According to r²SCAN+rVV10, Sr2PdZn (R3m) has a NN Pd–Zn separation of 2.54 Å, a NN Sr–Pd separation of 3.25 Å and a NN Sr–Zn separation of 3.25 Å.